Formula & Symmetry & Case & Method & Defect formation enthalpy ΔH$_f$ [eV] \\
\hline
Pd$_3$Ni$_2$ & #15 & V$_{Pd}^{0}$ (next to 6 Ni and 6 Pd), 30-atom cell, Pd-rich & GGA-PBEsol & 1.44 \\